* SrAuCdGe2 (space group I-4m2): LAK calculated E_gap 0.0 eV
* Ca2ZrTiO6 (space group P4/mmm): SevenNet-0 (machine-learned potential) average volume per atom 13 A^3/atom